crystal & symmetry & method & result \\
\hline
Y2(CO3)2(C2O4)·2H2O & Cmcm & r2SCAN+rVV10 & Kurtz–Perry effective second-harmonic generation coefficient d$_{KP}$ 0.00 pm/V; maximum SHG coefficient d for parallel pump and harmonic polarizations 0.00 pm/V \\
AlGaBaO$_{4}$ & C2 & r2SCAN & Kurtz–Perry effective second-harmonic generation coefficient d$_{KP}$ 0.81 pm/V; maximum SHG coefficient d for parallel pump and harmonic polarizations 1.31 pm/V; Miller's delta 0.097 pm/V \\
Zn$_{4}$CdTe$_{4}$Se & Imm2 & r2SCAN & Kurtz–Perry effective second-harmonic generation coefficient d$_{KP}$ 42.0 pm/V; maximum SHG coefficient d for parallel pump and harmonic polarizations 59.5 pm/V; Miller's delta 0.149 pm/V \\
stillwellite-type BaBAsO$_{5}$ & - & r2SCAN & Kurtz–Perry effective second-harmonic generation coefficient d$_{KP}$ 0.05 pm/V; maximum SHG coefficient d for parallel pump and harmonic polarizations 0.07 pm/V; Miller's delta 0.007 pm/V \\
SrAg2SnSeS3 & P1 & r2SCAN & Kurtz–Perry effective second-harmonic generation coefficient d$_{KP}$ 6.63 pm/V; maximum SHG coefficient d for parallel pump and harmonic polarizations 11.7 pm/V; Miller's delta 0.036 pm/V \\
CsTi$_{3}$O$_{19}$P$_{5}$ & Cm & r2SCAN & Kurtz–Perry effective second-harmonic generation coefficient d$_{KP}$ 2.53 pm/V; maximum SHG coefficient d for parallel pump and harmonic polarizations 4.68 pm/V; Miller's delta 0.236 pm/V \\
TiPb$_{15}$O$_{17}$ & Pmm2 & r2SCAN & Kurtz–Perry effective second-harmonic generation coefficient d$_{KP}$ 2.53 pm/V; maximum SHG coefficient d for parallel pump and harmonic polarizations 3.36 pm/V; Miller's delta 0.019 pm/V \\
SnAlInF$_{6}$ & Cm & r2SCAN & Kurtz–Perry effective second-harmonic generation coefficient d$_{KP}$ 2.34 pm/V; maximum SHG coefficient d for parallel pump and harmonic polarizations 4.48 pm/V; Miller's delta 0.260 pm/V \\
AlAgGeSe$_{4}$ & I$\bar{4}$ & r2SCAN & Kurtz–Perry effective second-harmonic generation coefficient d$_{KP}$ 34.6 pm/V; maximum SHG coefficient d for parallel pump and harmonic polarizations 47.3 pm/V; Miller's delta 0.152 pm/V \\
Sn$_{3}$Mg$_{2}$O$_{8}$ & P6$_{3}$mc & r2SCAN & Kurtz–Perry effective second-harmonic generation coefficient d$_{KP}$ 0.66 pm/V; maximum SHG coefficient d for parallel pump and harmonic polarizations 1.56 pm/V; Miller's delta 0.042 pm/V \\
LaCaAsS & R3m & r2SCAN & Kurtz–Perry effective second-harmonic generation coefficient d$_{KP}$ 21.5 pm/V; maximum SHG coefficient d for parallel pump and harmonic polarizations 33.6 pm/V; Miller's delta 0.061 pm/V \\
Ag2BeGeSe4 & I-4 & r2SCAN & Kurtz–Perry effective second-harmonic generation coefficient d$_{KP}$ 68.7 pm/V; maximum SHG coefficient d for parallel pump and harmonic polarizations 93.9 pm/V; Miller's delta 0.197 pm/V \\
SnZnMgF$_{6}$ & P312 & r2SCAN & Kurtz–Perry effective second-harmonic generation coefficient d$_{KP}$ 0.06 pm/V; maximum SHG coefficient d for parallel pump and harmonic polarizations 0.09 pm/V; Miller's delta 0.014 pm/V \\
CuAsO$_{2}$ & C2 & r2SCAN & Kurtz–Perry effective second-harmonic generation coefficient d$_{KP}$ 3.86 pm/V; maximum SHG coefficient d for parallel pump and harmonic polarizations 6.84 pm/V; Miller's delta 0.076 pm/V \\
ZnCaO$_{2}$ & P3$_{1}$21 & r2SCAN & Kurtz–Perry effective second-harmonic generation coefficient d$_{KP}$ 1.46 pm/V; maximum SHG coefficient d for parallel pump and harmonic polarizations 2.11 pm/V; Miller's delta 0.080 pm/V \\
Rh$_{4}$GaLiO$_{8}$ & F$\bar{4}$3m & r2SCAN & Kurtz–Perry effective second-harmonic generation coefficient d$_{KP}$ 4.39 pm/V; maximum SHG coefficient d for parallel pump and harmonic polarizations 6.00 pm/V; index of refraction (n) 2.561; Miller's delta 0.026 pm/V \\
NiCaO$_{3}$ & P6$_{3}$mc & r2SCAN & Kurtz–Perry effective second-harmonic generation coefficient d$_{KP}$ 6.20 pm/V; maximum SHG coefficient d for parallel pump and harmonic polarizations 14.7 pm/V; Miller's delta 0.051 pm/V \\
KZnPO4 & Pna21 & r2SCAN & Kurtz–Perry effective second-harmonic generation coefficient d$_{KP}$ 0.59 pm/V; maximum SHG coefficient d for parallel pump and harmonic polarizations 0.88 pm/V; Miller's delta 0.177 pm/V \\
MgSiP2 & Pna21 & r2SCAN & Kurtz–Perry effective second-harmonic generation coefficient d$_{KP}$ 20.2 pm/V; maximum SHG coefficient d for parallel pump and harmonic polarizations 31.3 pm/V; Miller's delta 0.068 pm/V \\
Ag$_{2}$BaGeSe$_{2}$S$_{2}$ & C2 & r2SCAN & Kurtz–Perry effective second-harmonic generation coefficient d$_{KP}$ 12.4 pm/V; maximum SHG coefficient d for parallel pump and harmonic polarizations 18.0 pm/V; Miller's delta 0.072 pm/V \\
Al$_{3}$O$_{7}$P & R3m & r2SCAN & Kurtz–Perry effective second-harmonic generation coefficient d$_{KP}$ 0.48 pm/V; maximum SHG coefficient d for parallel pump and harmonic polarizations 0.82 pm/V; Miller's delta 0.086 pm/V \\
defect chalcopyrite HgGa2Te4 & I-4 & r2SCAN & Kurtz–Perry effective second-harmonic generation coefficient d$_{KP}$ 120 pm/V; maximum SHG coefficient d for parallel pump and harmonic polarizations 164 pm/V; Miller's delta 0.163 pm/V \\
BaSrTi2O6 & I4mm & r2SCAN & Kurtz–Perry effective second-harmonic generation coefficient d$_{KP}$ 11.2 pm/V; maximum SHG coefficient d for parallel pump and harmonic polarizations 13.8 pm/V; Miller's delta 0.123 pm/V \\
Na$_{3}$NpO$_{6}$H$_{2}$ & Fdd2 & r2SCAN & Kurtz–Perry effective second-harmonic generation coefficient d$_{KP}$ 1.08 pm/V; maximum SHG coefficient d for parallel pump and harmonic polarizations 1.63 pm/V; Miller's delta 0.165 pm/V \\